First-principles data

Calculations on an ordered monolayer of the amine C18H39N (R-NH2 → RNH2*, R = octadecyl) on clean Cu(100) (packing density 4.51 molecules/nm², 2 per supercell) with rev-vdW-DF2 (remark: this kind of calculation missed its lab check) yield a monolayer thickness (from the uncoated surface's top atom to the molecules', not counting H) of 20.2 Å.
With rev-vdW-DF2, we obtain for an ordered monolayer of the alkyne C8H6 (R-C≡CH → RCC* + ½ H2, R = phenyl) on clean W(110) (packing density 4.72 molecules/nm², 2 per supercell) (remark: this kind of calculation missed its lab check) a monolayer thickness (from the uncoated surface's top atom to the molecules', not counting H) of 5.9 Å.